First-principles data

According to r2SCAN+rVV10, one H2 molecule on free-standing graphene with a divacancy (dissociated and chemisorbed) (remark: bonds of the sheet break open; one such state, which may not be the lowest) has a centre-of-mass height above the mid-plane of the sheet of 0.00 angstrom, a lateral distance of the center of mass from the defect center of 0.98 angstrom, a Bader charge of the molecule's atoms together of 0.16 e, a d_min(H_mol–C_sheet) of 1.08 angstrom, a H-H distance between the molecule's formerly bonded atoms of 1.867 Å and a largest sheet-atom displacement of 0.60 angstrom.
At the r²SCAN level, an O atom (neighbours Ga at 1.93 Å (which has 6 O), Ga at 1.97 Å (5 O), Ga at 2.20 Å (4 O), In at 2.21 Å (6 O); 3.07 Å from the defect) at an O vacancy holding one H (charge 0; as H on metal; the missing O was bonded to 2 In and 1 Ga; nearest metals In at 1.8 Å, Ga at 1.9 Å, In at 2.4 Å, Ga at 3.2 Å and Ga at 3.3 Å) in amorphous In-Ga oxide (In:Ga = 1:2) (remark: a learned potential made the glass; it may ionize in a larger cell; this form is never the stable one in HSE06) shows an integrated s spin density within the atom's PAW sphere of 0.005 electrons and a p-orbital spin population in the atom's PAW sphere of 0.044 electrons.
According to RPBE at r2SCAN's lattice, Si_Ga-O_i in GaInO4Zn (space group P2/m) (Ga and Zn ordered in rows, charge -1, C1 symmetry, local vibrational mode: the highest of 4) (remark: its lab check passed, but had no case like this) has a harm. freq. of 909 cm^-1.
According to PBEsol on HSE06 geometries, C_O-P_Si in α-quartz O2Si (charge +1, spin 1, about C1 symmetry, nucleus: Si with 3 O at 1.60 to 1.61 Å and 1 C at 1.82 Å, 1.82 Å from the atom with the most spin) (remark: the isotropic part lacks core polarization) has a Fermi-contact hyperfine coupling a for silicon-29 of 24.6 MHz and a ²⁹Si dipolar hyperfine coupling T (A∥ = a_iso + 2T) of 1.12 MHz.